K2TlHgBr5 (potassium thallium mercury bromide) (Cmc21)
functional: r2SCAN+rVV10
volume: 34.5 Å³/atom

intermetallic PdAg4Au4 (I4/mmm)
functional: DFT (r2SCAN)
shear modulus: 35.1 GPa
Young's modulus: 96.7 GPa
Poisson ratio: 0.38
density: 14.4 g/cm³
hydrostatic bulk modulus: 134 GPa
universal anisotropy index: 1.1

intermetallic SrAu2InAl (I-4m2)
functional: DFT (r2SCAN)
electrons per atom (filled shells, Al 3p): 2.4
band centre from the Fermi level (filled shells, Al 3p): -3.15 eV

intermetallic NiPt8Au2 (C2/m)
functional: DFT (r2SCAN)
states at the Fermi level: 0.94 per eV per atom

intermetallic La2Fe2Al (Cmmm)
functional: DFT (r2SCAN)
states at the Fermi level per eV per atom of its element (La 5d): 0.55
states at the Fermi level per eV per atom of its element (La 4f): 0.081
states at the Fermi level per eV per atom of its element (Fe 3d): 0.53
states at the Fermi level per eV per atom of its element (Al 3p): 0.54

Cr3B7O13F (F-43c)
functional: r2SCAN+U shifted to the HSE06 gap
onset of direct absorption at 10 per μm: 6.31 eV
direct absorption at 589 nm: 0.00 per μm
efficiency of an ideal solar cell 0.5 μm thick by direct absorption: 0.0 %

intermetallic BaCa6Mg6 (Immm)
functional: DFT (r2SCAN)
interband ε2 (3 eV): 3.9
interband ε2 (5 eV): 3.0

MnCu5Au4 (C2/m)
functional: DFT (r2SCAN)
states at the Fermi level: 0.29 per eV per atom

IrZn2Si (P63/mmc)
functional: DFT (r2SCAN)
electrons per atom (filled shells, Ir 5d): 8.4
band centre from the Fermi level (filled shells, Ir 5d): -3.70 eV
electrons per atom (filled shells, Zn 3d): 10
band centre from the Fermi level (filled shells, Zn 3d): -7.58 eV
electrons per atom (filled shells, Si 3p): 3.2
band centre from the Fermi level (filled shells, Si 3p): -4.47 eV

Ni2AgGa (P4/mmm)
functional: DFT (r2SCAN)
mean Bader charge (Ni): -0.09 e
mean Bader charge (Ag): -0.24 e
mean Bader charge (Ga): 0.42 e

intermetallic Zr5Au3 (P63/mcm)
functional: DFT (r2SCAN)
resistivity times mean free path along worst axis: 43.7 ×10⁻¹⁶ Ω m²
spin polarisation of current: 2 %

LaAcH6 (lanthanum actinium hydride) (R-3m)
functional: DFT (r2SCAN)
electrons per atom (filled shells, La 5d): 1.7
band centre from the valence band top (filled shells, La 5d): -4.73 eV
electrons per atom (filled shells, La 4f): 0.2
band centre from the valence band top (filled shells, La 4f): -3.39 eV
electrons per atom (filled shells, Ac 6d): 1.8
band centre from the valence band top (filled shells, Ac 6d): -4.81 eV